Calculated properties

Mg12Zn2In3Ga (P-6); vdW-DF-C09 (remark: doubtful: it includes the strain energy of another functional's geometry); energy of mixing from Mg6ZnGa2 and Mg6ZnIn2 in the P-62m structure: 0.024 meV/atom